Ba3AlSn2O9 [P-3m1], neutral O monovacancy (next to 2 Sn), 30-atom cell, chemical potentials of the pure elements; MACE-MPA-0 (machine-learned potential); defect formation enthalpy ΔH_f: 1.41 eV
MnFe2Ni (100) [I4/mmm], 5.2 Å thin film; PBEsol+DMFT; largest screened d-shell local moment in the paramagnetic phase: 3.606 μ_B; largest instantaneous d-electron local moment: 3.744 μ_B
RuCoCu2Al5 (010) [Imm2], 18.5 Å thin film; PBEsol; magnetic moment per atom: 0.07 μ_B/atom
Ti10TaNbSb4 [I-42m]; r²SCAN-L; electronic density of states near the Fermi level (within about 0.4 eV): 1.370 states/eV per atom
Sc6InGaN8 [C2]; r2SCAN; formation energy: -1.64 eV per atom
NaSr2Pb2B3N6 [Fmmm]; r2SCAN; volume per atom: 15.4 Å³/atom
TiTa2NbCo8 [Pmm2], neutral Co on the Ta site (next to 12 Co, 2 Nb and 2 Ta), 24-atom cell, chemical potentials of the pure elements; r²SCAN+rVV10 (remark: doubtful: it includes the strain energy of another functional's geometry); defect formation enthalpy ΔH_f: 0.52 eV
AgAlSeSO8 [Cm]; PBEsol; volume per atom: 12.8 Å³/atom
MgZn6O7 [R3m], neutral Mg on the Zn site (site 5 of 6), 42 atoms/cell; HSE06; calculated width of the largest electronic gap close to E_F: 2.699 eV; calculated energy gap between occupied and unoccupied states: 2.699 eV
Pt2PdIn4 (10-11) [R-3m], 3.6 Å thin film; r2SCAN; specific surface energy: 0.80 J m-2
MgZn7O8 [R3m], Sn replacing Zn (site 4 of 7), substitution level 1/21; EV93; calculated width of the largest electronic gap close to E_F: 0.365 eV; calculated energy gap between occupied and unoccupied states: 0.159 eV
ScNiP (100) [Pnma], 9.4 Å thin film; PBEsol; electronic density of states near the Fermi level (within about 0.2 eV): 0.589 states/eV per atom
ZrNiCu4 [F-43m], vanadium replacing Zr, V doping level: 12.5%; HSE06; electronic density of states near the Fermi level (within about 0.4 eV): 0.339 states/eV per atom
In2SnGeTe4 [P2/m], neutral Ge vacancy, 32-atom cell; PBEsol; electronic density of states near the Fermi level (within about 0.4 eV): 0.408 states/eV per atom
MoVS2Se2 [P-6m2], neutral Se on the S site, 24 atoms/cell; r²SCAN+rVV10 (remark: doubtful: the result may have an error that comes from the set-up or the analysis); average outward relaxation of the first-neighbor shell around the defect: 0.037 Å
Zr5Te6 [P-3m1], Sb replacing Zr (site 1 of 4), substitution level 1/15; r²SCAN+SOC; electronic density of states near the Fermi level (within about 0.4 eV): 0.616 states/eV per atom
hR24-tungsten triboride [R-3m], Al replacing B, substitution level 1/24; HSE06; electronic density of states near the Fermi level (within about 0.4 eV): 0.085 states/eV per atom
Mg2Cu3P [P6_3/mmc]; PET-OMat-S (machine-learned potential); formation energy: -0.25 eV per atom
MnNi3Ga2 [P-3m1]; PET-OMat-S (machine-learned potential); bulk modulus: 150 GPa
V5Mn6Ge [Cmmm], (010) surface, 12.0 Å film; r2SCAN (remark: doubtful); specific surface energy: 2.33 J m-2
PdPt3Ge2 [Pmc2_1]; PBEsol; volume per atom: 15.3 Å³/atom
MgLa2Ga2, (100) surface slab, thickness ≈ 8 Å, indices referred to the ordered cell, Al substituted for the outermost Ga; vdW-DF-cx; electronic density of states near the Fermi level (within about 0.2 eV): 1.296 states/eV per atom
TaVMo, (100) surface slab, thickness ≈ 8 Å, indices referred to the ordered cell, Cr substituted for the outermost V; r2SCAN (remark: doubtful); magnetic moment per atom: 0.41 μ_B/atom
LaZrGe [I4/mmm], neutral La vacancy, 30-atom cell; r2SCAN; electronic density of states near the Fermi level (within about 0.4 eV): 1.067 states/eV per atom
Ca6Cu2PdAu3 [Cmmm]; r2SCAN; electronic density of states near the Fermi level (within about 0.4 eV): 0.561 states/eV per atom; Hill shear modulus: 22.39 GPa; Hill-averaged Young's modulus: 58.61 GPa; E_mix (ref. Ca2PdAu and Ca2CuAu, both P4/mmm): -1.105 meV/atom; ν_H: 0.309; speed of sound (longitudinal, polycrystalline): 3.532 km s⁻¹
Zn2GeTe4 (101) [I-42m], 10.6 Å thin film; WC; calculated electronic band gap: 1.02 eV
tin dioxide (SnO2) [P-3m1], two-dimensional (2D) nanosheet, 3 ML; r²SCAN+D3(BJ); electron affinity: 5.77 eV; vs measured: SnO2 (P42/mnm): electron affinity = 4.8 eV
InGa3P3As [Amm2], Sn replacing Ga (next to 1 As and 3 P), substitution level 1/12; rev-vdW-DF2; calculated width of the largest electronic gap close to E_F: 0.539 eV; calculated energy gap between occupied and unoccupied states: 0.000 eV
Ti2Pt3Zn2 (0001) [R-3m], 6.6 Å thin film; LDA; electronic density of states near the Fermi level (within about 0.2 eV): 0.633 states/eV per atom
InGaAl3P5 [Imm2]; HSE06; volume per atom: 21.4 Å³/atom
Sc3Cu (001) [Pnma], 9.0 Å thin film; MACE-MPA-0 (machine-learned potential); specific surface energy: 1.33 J m-2
Fr5AgSb2 [R-3m], Sn replacing Sb, substitution level 1/8; PBEsol (remark: doubtful: the moment doesn't fit the electron count, so bands are partly filled on this k-mesh); net magnetic moment of the simulation cell (spin only): 0.502 μ_B; largest on-site spin moment: 0.114 μ_B